- C$_{2}$H$_{4}$ on Ir(100), 1.19 nm² cell: rev-vdW-DF2 work function of the adsorbate-covered surface at 3.4 per nm² 4.68 eV, mean net charge per adsorbate from Bader analysis, coverage 3.4 per nm² -0.15 e, work function of the adsorbate-covered surface at 4.2 per nm² 4.55 eV, mean net charge per adsorbate from Bader analysis, coverage 4.2 per nm² -0.17 e, work function of the adsorbate-covered surface at 5.0 per nm² 4.43 eV, mean net charge per adsorbate from Bader analysis, coverage 5.0 per nm² -0.18 e
- AlN(10-10), with one OH on each top Al and one H on each top N, recoil ejection of Al from the surface, kick along the outward normal to the Al atom, which has 4 Al-N bonds to the surface and lies 3.09 Å below the highest atom, 0.93 nm² cell at 0 K, one trajectory after a recoil of 24.74 eV: r2SCAN molecular dynamics potential energy change at 4.11 fs 2.09 eV, potential energy change at 8.5 fs 4.30 eV, potential energy change at 12.38 fs 5.00 eV, potential energy change at 17.34 fs 6.58 eV, potential energy change at 22.76 fs 9.22 eV, potential energy change at 27.68 fs 11.15 eV
- the reaction Ru(C2H5)Cp(CO)2* + O* → Ru(cyclo[CCHCHCHCH])(C2H5)(CO)2* + OH* on Ru(0001) precovered with 7.5 O per nm², 1.59 nm² cell: rev-vdW-DF2 (remark: this method missed its lab check on clean surfaces' barriers; an adsorbed state may be short-lived) activation barrier from reactants adsorbed at infinite separation 0.83 eV
- gas-phase dissociation Co(CO)2(NO)(SMe2)⁻ (in loosely held pieces) → Co(CO)(NO)(SMe2)⁻ + CO: ωB97M-V//ωB97X-D3(BJ) (remark: not checked against measurements; spin-contaminated) E$_{diss}$ at 0 K 1.35 eV
- borophosphosilicate glass (BPSG) with 3 B and 2 P atoms per 14 Si atoms (Si$_{28}$B$_{6}$P$_{4}$O$_{75}$ cell), reaction Si-O + CH3OH → Si-OCH3 + H-O of one molecule with one Si-O bond, at one 1.6 Å bond picked as typical, with the attacked Si bonded to 4 O, and the leaving O to 2 Si at an angle of 138° to the bond: rev-vdW-DF2 on r2SCAN+rVV10 geometries (remark: not checked against measurements; the glass is a bond-switching model) energy of the pre-reaction complex relative to the gas-phase molecule and the bare glass 0.31 eV
- NH$_{2}$NH adsorbed on Mo(110) already carrying 4.5 N(CH$_{3}$)$_{2}$ adsorbates per square nanometre, 1.12 nm² cell: optB88-vdW//rev-vdW-DF2 (remark: the same calculation in rev-vdW-DF2 missed its lab check on clean surfaces; the layer rearranges into a higher form than its reference, and a lower one may exist) formation energy referenced to gas-phase NH$_{3}$ and H$_{2}$ 0.47 eV, change in adsorbate binding energy from the clean surface (positive = weakened, negative = strengthened) 0.87 eV
- (2×1)-reconstructed Si(100) surface with one Si–OH and one Si–H per dimer, all Si–OH on the same side of the row, Nb atom (bonded to 5 Cl, and to O of the surface) of intact adsorbed NbCl5, coverage 0.85 per nm²: r2SCAN on r2SCAN+rVV10 geometries (remark: the surface is metastable, as it has a lower form) net Bader charge of the niobium atom in the ground state 2.45 e
- a-In–Ga–Zn–O with cation ratio In:Ga:Zn = 5:1:3, O atom (bonded to 4 In; 3.54 Å from the defect) at an O vacancy holding one H (charge -1; as H on metal; the missing O was bonded to 2 In and 2 Zn; nearest metals In at 1.6 Å, In at 2.0 Å, Zn at 2.1 Å, Zn at 3.2 Å and Zn at 3.5 Å): r²SCAN (remark: not checked against measurements; a learned potential made the glass; metals trap two of the electrons, and in HSE06 such forms are almost never as stable as charge +1; without the cell's charged background, about 0.2 eV higher per unit of positive charge; with the core hole its sign may differ) initial-state contribution to the O 1s binding energy shift from the average over O atoms in the defect-free film -0.29 eV, initial-state O 1s core-level shift (CLS) from the same atom's binding energy in the pristine structure -0.14 eV
- gas-phase abstraction from Al(C$_{2}$H$_{5}$)$_{3}$ by NH$_{2}$ to form Al(CH$_{3}$CH)(C$_{2}$H$_{5}$)$_{2}$ and NH$_{3}$: ωB97X-D3(BJ) R_C–H (reacting bond in reactant 1) 1.11 Å, Mayer bond order of the reacting C-H bond in the first reactant 0.90, Hirshfeld atomic charge on aluminum in reactant 1 0.57 e, net atomic charge on the first reactant's reaction-site C from Hirshfeld population analysis -0.26 e
- wurtzite AlN with Zn on 16.7% of the cation sites and Si on 16.7% of the cation sites, (0001) film at 0% biaxial strain, one quasi-random Al32Zn8Si8N48 cell, uniform polarization reversal through the layered hexagonal structure: r2SCAN+rVV10 mean displacement of the anion sublattice relative to the cation sublattice 1.207 Å, average effective charge carried by an anion during switching -2.97 e
- W (wolfram) [Pm$\bar{3}$n], dissolved V: optB86b-vdW on r2SCAN geometries (remark: the same calculation in r2SCAN missed its lab check on differences between solutes) equilibrium E$_{a}$ for diffusion via vacancies, from the ground-state site 6.28 eV
- (001)-oriented anatase TiO$_{2}$ after surface hydroxylation (4.7 × 10¹⁴ terminal OH groups/cm²), Ti atom (in Br2Ti; bonded to 2 Br, and to 2 O of the surface) of the adsorbed product of the step O-H* + O-TiBr3* → (O)2TiBr2* + HBr (earlier: TiBr4 binds at O-H and loses Br as HBr), coverage 0.78 per nm²: HSE06 ΔSCF on r2SCAN+rVV10 geometries (remark: not checked against measurements; the real surface's full reconstruction is left out; the product may have lower forms; less sure for a transition metal in a compound) Ti 2p3/2 binding energy shift relative to Ti bonded to 4 Br in gas-phase TiBr$_{4}$ -1.11 eV
- solution equilibrium [Mg(H$_{2}$O)$_{6}$]^2+ + C$_{10}$H$_{12}$N$_{2}$O$_{8}$^4- <=> [Mg(C$_{10}$H$_{12}$N$_{2}$O$_{8}$)(H$_{2}$O)]^2- + 5 H$_{2}$O (water as solvent), ligand, in any protonation state: ethylenediaminetetraacetate: PBE0-D3(BJ)/SMD//B3LYP-D4 with no outer waters (remark: the same calculation in ωB97M-V/SMD missed its lab check; the method's mean absolute error on like measurements is 10.0 log units) log stability constant (log₁₀ K) at 25 °C 35.5
- initially bare Si0.5Ge0.5(100), with buckled dimers (p(2×2)), after adsorbing 8.2 Cl per nm², 1.23 nm² cell: r2SCAN+rVV10 (remark: a rebuilt layer, which a real surface needn't reach; one random arrangement of the alloy; this method missed its lab check on level shifts) VBM of the upper half of the slab vs. vacuum -5.71 eV, lowest unoccupied state in the upper half of the slab, referenced to the vacuum level -4.69 eV
- otherwise uncovered (110) surface of GaSb, reaction H2(g) + Cl* → H* + HCl(g) (exchange with a surface group; the molecule's H atom bonds to the surface group's Cl atom, and the rest of the molecule stays on the surface) at a surface Ga atom, a neighbouring Sb bears H, 1.58 nm² cell: transition-state theory on ωB97M-V//r2SCAN+rVV10 (remark: not checked against measurements; the products lie above the transition state) decadic logarithm of the rate per available site in 1/s, from the gas phase over the barrier, at 1 Torr and 400 °C -3.7, decadic logarithm of the rate per available site in 1/s, from the gas phase over the barrier, at 1 Torr and 550 °C -2.4, decadic logarithm of the rate per available site in 1/s, from the gas phase over the barrier, at 1 Torr and 700 °C -1.5
- 4H-carborundum, C-on-Si antisite complexed with a vanadium-for-Si substitution, 4H polytype, charge -1, C1 symmetry, local vibrational mode: the 5th highest of 5 found about its light atoms, mostly of atoms other than the defect's C, in a phonon gap: r²SCAN (remark: its lab check passed, but had no case like this; the defect has a further local mode, which wasn't calculated) ν$_{harm}$ 665 cm^-1, harmonic vibrational wavenumber after ¹²C → ¹³C isotopic substitution of the defect's C 663 cm^-1